[r²SCAN+rVV10] fluorinated m-ZrO2(-111), F areal density 18.0 × 10¹⁴ cm⁻², reaction Zr(CF3COO)3* + F* + CF3COOH(g) → Zr(CF3COO)4* + HF(g) at a top Zr atom (originally bonded to 6 F; already out on the surface, 6.4 Å from its lattice site), reconstructed surface, 1.33 nm² cell (remark: not checked against measurements; crowded by its periodic images; includes a rearrangement of the surface; the surface has many rebuilt forms, and lower ones may exist; the surface is metastable, as it has a lower form): reaction energy for uptake of the ligand = -0.56 eV
[HSE06-D3(BJ)//r²SCAN+rVV10] surface site with coordination number 5 on α-AlF3(01-12), reaction Al* + F* + H2O(g) → Al(OH)* + HF(g) at a top Al atom (originally bonded to 5 F), 1.92 nm² surface cell (remark: not checked against measurements): reaction energy for uptake of the ligand = 0.06 eV
[HSE06-D3(BJ)//r²SCAN+rVV10] GaF3(01-12) at its fivefold site, reaction Ga* + F* + SiBr4(g) → GaBr* + SiFBr3(g) at a top Ga atom (originally bonded to 5 F), 2.01 nm² surface cell (remark: not checked against measurements; a state may be metastable): reaction energy for uptake of the ligand = -0.72 eV